First-principles data

According to LAK on r2SCAN geometries, a Ga atom (neighbours O at 1.84, 1.89, 1.97 and 2.15 Å; H at 1.65 Å; nearest metal In at 3.03 Å; 1.65 Å from the defect) at an O vacancy holding one H (charge -1; as H on metal; the missing O was bonded to 1 In, 1 Ga and 1 Zn; nearest metals Ga at 1.7 Å, Zn at 1.9 Å, Zn at 2.9 Å, In at 3.2 Å and In at 3.6 Å) in low-density a-InGaZnO4 (ρ = 5.24 g/cm³) (remark: such values missed their lab check; a learned potential made the glass; it may ionize in a larger cell; metals trap two of the electrons, and in HSE06 such forms are almost never as stable as charge +1; the sign means little, as η is near 1) has a ⁷¹Ga quadrupole coupling constant (C_Q) of -11.9 MHz and an asymmetry parameter η of the electric field gradient tensor of 0.90.